compound, symmetry, case, theory, remark, result
gas-phase formation of HfClI3 and TiCl3I from HfI4 and TiCl4 via ligand exchange, -, -, r2SCAN-D4//ωB97X-D3(BJ), not checked against measurements, ΔrH(298 K) -7.2 kJ mol⁻¹
bond-breaking step H2O* → OH* + hydrogen adatom on molybdenum (110) with a preadsorbed CH2CHCHCH2 density of 1.8 nm⁻², -, surface cell area 1.12 nm², RPBE//rev-vdW-DF2, the layer has a lower arrangement that the search missed; any barrier to entering the layer is left out, energy of the activated complex relative to the reactant in the gas phase 0.34 eV
antiparallel GaSe-type InS/SnSe2 heterobilayer (InS on top) in AbC/BaaB stacking, -, "stacking notation starts at the bottom, capitals mark anions, common in-plane lattice imposed on the layers", r2SCAN+rVV10, not checked against measurements, VBM energy at 0.25 of the Γ→M path referenced to the vacuum level above -6.419 eV; VBM weight on layer 1 from the bottom 100 %; VBM weight on layer 2 from the bottom 0.00 %; E_CBM at M w.r.t. the vacuum above the top surface -5.328 eV; CBM weight on layer 1 from the bottom 98 %; CBM weight on layer 2 from the bottom 2 %
reaction Zr(CH3)2Cp2* + H* → Zr(CH3)Cp2* + CH4* on Si-terminated ZrSi2(021) (axes c < a < b), -, -, rev-vdW-DF2, -, "dTS(Zr-C), breaking bond 2.46 Å; r(C···H) of the newly forming bond in the transition structure 1.56 Å; magnitude of the TS imaginary frequency with the slab atoms held fixed 1022 cm-1; total net Bader charge of the adsorbed species in the TS geometry -0.09 e; ZPE correction to Ea,fwd -0.03 eV"
orthorhombic molybdenum mononitride, Pnma, "diffusion of interstitial C, equilibrium site C in place of an ejected N, saddle of highest energy on the (100) in-plane path, C with 2 nearest N", r2SCAN, -, d_min(C-N) 1.43 Å; C offset from the nearest ideal Mo position 1.38 Å; C jump distance 1.81 Å
protolytic elimination of HBr from TiH2Br2 + H2 to form TiH3Br in the gas phase, -, -, collision-limit rate theory on ωB97M-V//ωB97X-D3(BJ), "this method missed its lab check on rates; no saddle was found, and the real rate may be far lower", "log10 per-collision reaction probability (upper bound, 100 °C, high-pressure limit) -25.9; log10 per-collision reaction probability (upper bound, 200 °C, high-pressure limit) -20.3; log10 per-collision reaction probability (upper bound, 300 °C, high-pressure limit) -16.7; log10 per-collision reaction probability (upper bound, 400 °C, high-pressure limit) -14.2"
amorphous In-Ga-Zn oxide (In:Ga:Zn = 1:3:6), -, "Ga atom (bonded to 4 O; 2.74 Å from the defect) at interstitial H (charge -1; as a hydroxyl; nearest metals Zn at 2.3 Å, Zn at 2.5 Å, Ga at 2.6 Å, Ga at 2.6 Å and Zn at 2.7 Å)", LAK on r2SCAN geometries, "such values missed their lab check; a learned potential made the glass; it may ionize in a larger cell; metals trap two of the electrons, and in HSE06 such forms are almost never as stable as charge +1; the sign means little, as η is near 1", gallium-71 quadrupolar coupling C_Q -8.7 MHz
aqueous reaction SiF3(C≡CH) + H2O → C2H2 + SiF3(OH), -, "1 M undissociated species in pure water, implicit solvent only", r2SCAN-D4/SMD//B3LYP-D4, checked against only a few measurements, reaction Gibbs energy ΔrG at 25 °C -72.8 kJ mol⁻¹
amorphous Ga-Zn oxide (Ga:Zn = 2:1), -, "Ga atom (bonded to 4 O; 3.41 Å from the defect) at an O vacancy holding two H (charge +2; as one H on metal and a hydroxyl; the missing O was bonded to 2 Ga and 2 Zn; nearest metals Ga at 1.9 Å, Zn at 1.9 Å, Ga at 2.4 Å, Zn at 2.5 Å and Zn at 3.3 Å)", LAK on r2SCAN geometries, such values missed their lab check; a learned potential made the glass, gallium-71 quadrupolar coupling C_Q 14.7 MHz
fluorinated (-111) facet of m-ZrO2 carrying 18.0 F per square nanometre, -, "ligand transfer F* + HCOOH → HCOO* + HF, which hands HCOO to a top Zr atom (originally bonded to 5 F and 3 O), 1.33 nm² surface cell", transition-state theory on RPBE//r2SCAN+rVV10, "r2SCAN+rVV10 missed its lab check on barriers; the products lie above the transition state; the starting site has a lower form; the surface is metastable, as it has a lower form", log10 of the reaction rate per free site (s⁻¹) from the gas at 1 Torr and 150 °C -10.0; log10 of the reaction rate per free site (s⁻¹) from the gas at 1 Torr and 250 °C -8.1; log10 of the reaction rate per free site (s⁻¹) from the gas at 1 Torr and 350 °C -6.7; log10(k/s⁻¹) from the adsorbed state at 150 °C 0.6; log10(k/s⁻¹) from the adsorbed state at 250 °C 2.8
"bare Ge(100), with buckled dimers (p(2×2))", -, "reaction H2 → H* + H* (dissociative adsorption), 1.28 nm² cell", HSE06-D3(BJ)//r2SCAN+rVV10, r2SCAN+rVV10 missed its lab check on barriers, ΔE‡ (from the adsorbed state) 0.75 eV; transition-state energy relative to the separated reactants 0.65 eV; energy barrier of the reverse step 1.62 eV; max(Ej − Ei) over all states i and later states j of the reaction path 0.75 eV
the aqueous cleavage of the Zr-O bond of Zr(OSiH3)2(OH)-OSiH3 (a cluster model of a silicate of Zr) by F⁻, -, "3 further explicit waters, etchant at 1 mol/L, a path on which the metal first binds the new group", ωB97M-V/SMD//B3LYP-D4, "this method missed its lab check; includes the metal's uptake of water; the metal may hold too few waters; forms with a further bridge, which can be much lower, were left out", "reactant complex (RC) electronic energy relative to infinitely separated reactants -116.3 kJ mol⁻¹; ΔE‡_el (separated reactants → TS1, Zr-F bond formation) -87.2 kJ mol⁻¹; Eel(INT1, bond intact, new non-water group on the metal) − Eel(separated reactants) -146.3 kJ mol⁻¹; Eel(TS2, 2 H transfers) − Eel(separated reactants) -99.2 kJ mol⁻¹; electronic energy of IM2 (uncleaved, with a new non-water group attached to the metal) relative to the sum of the isolated reactant energies -117.2 kJ mol⁻¹; electronic energy of TS3 (Zr-O bond cleavage) relative to the separated reactants -92.1 kJ mol⁻¹"
YAG (Y3Al5O12), Ia-3d, Ga on Y's site, HSE06, this charge state isn't settled, "nearest-neighbor Ga-O distance (charge state +3) 1.92 Å; Ga displacement from the ideal lattice site, charge state +3 0.69 Å"
non-crystalline In–Ga–Zn oxide with [In]:[Ga]:[Zn] = 1:2:1, -, "O atom (bonded to 1 In, 1 Ga and 1 Zn; 2.67 Å from the defect) at an O vacancy holding two H (charge +2; as one H on metal and a hydroxyl; the missing O was bonded to 2 Ga and 1 Zn; nearest metals Ga at 1.7 Å, Zn at 2.1 Å, Ga at 2.9 Å, Ga at 3.1 Å and Zn at 3.3 Å)", r2SCAN, "not checked against measurements; a learned potential made the glass; includes a lasting rearrangement of the glass; without the cell's charged background, about 0.2 eV higher per unit of positive charge; with the core hole its sign may differ", O 1s BE shift (initial state only) vs. mean O BE of the defect-free film 0.07 eV; initial-state O 1s core-level shift (CLS) from the same atom's binding energy in the pristine structure 0.00 eV
non-crystalline In–Ga–Zn oxide with [In]:[Ga]:[Zn] = 2:1:3, -, "O atom (bonded to 1 In, 1 Ga and 2 Zn; to 1 In, 1 Ga and 3 Zn without the defect; 3.08 Å from the defect) at interstitial H (charge -1; as a hydroxyl; nearest metals Zn at 2.5 Å, In at 2.7 Å, Zn at 2.7 Å, Zn at 2.8 Å and In at 3.1 Å)", r2SCAN, "not checked against measurements; a learned potential made the glass; metals trap two of the electrons, and in HSE06 such forms are almost never as stable as charge +1; includes a lasting rearrangement of the glass; without the cell's charged background, about 0.2 eV higher per unit of positive charge; with the core hole its sign may differ", O 1s BE shift (initial state only) vs. mean O BE of the defect-free film 0.54 eV; initial-state O 1s core-level shift (CLS) from the same atom's binding energy in the pristine structure 0.04 eV
3C-gallium monophosphide, -, "Cu atom occupying a Ga lattice site, charge -1, spin 1/2, about C1 symmetry, nucleus: Cu with 4 P at 2.29 to 2.30 Å, part of the defect and with the most spin", r2SCAN on HSE06 geometries, "transition-metal guests' couplings missed their lab check; much of the isotropic part may be the PAW potential's error; the orbital term is left out, and may be large", A_iso(⁶³Cu) -83.2 MHz